Calculated properties

Calculations on Ba5CrN5 in C2/m with r2SCAN+rVV10 yield an n-type DOS effective mass of 2.1 m_0, a conduction band effective density of states N<sub>c</sub> at room temperature of 7.4e+19 per cm³, an energy of the next conduction band above the lowest one of 0.37 eV, an effective hole mass of 1.5 m_0, a hole density-of-states effective mass of 3.7 m_0 and a valence-band effective DOS at room temperature of 1.8e+20 per cm³.